Computed values

When an ultrathin sheet of W3S4Se2 (under an in-plane biaxial strain of +1.5%) is calculated with GFN1-xTB (tight binding), the strain energy is 5.493 meV/atom and the average in-plane stress (tensile positive) is 1.888 N/m.
When Ga4AlP2As3 (R3m) is calculated with DFT (LDA), the atomic volume is 21.2 Å3/atom.
When HfO2 (#29) is calculated with r²SCANh, the theoretical E_gap is 5.75 eV. Measurements on HfO2 (monoclinic, P21/c) find a band gap of 6.0 eV (approximate).
When SrTaRu2Si2 (P4mm) is calculated with MACE-MPA-0 (machine-learned potential), the atomic volume is 19.8 Å3/atom.
We ran HSE06@PBE on SnPbCd2Zn4Te8 (Pm) (+1.2% biaxial strain in the (010) plane) and found that its theoretical minimum vertical band gap is 1.806 eV.
When ordered Sn0.25Si0.25Ge0.5 (#25) (under 4 GPa pressure) is calculated with PET-MAD-S 1.6 (machine-learned potential) (remark: without LO-TO splitting), the maximum zone-center phonon frequency (no LO-TO splitting) is 389 1/cm.
When Pb2ZrBaO7 (#74) is calculated with DFT-PBEsol, the density is 7.861 g/cc, the ⟨dNN⟩ is 2.193 Å, the unit-cell edge length a is 7.439 Å, the cell length b is 7.690 Å, the lattice constant c is 11.15 Å and the mean bond length between the Pb site and its 6 nearest neighbours is 2.180 Å.
We ran DFT-PBE on Co6ZrY (#160) and found that its atomic volume is 13.9 Å3/atom.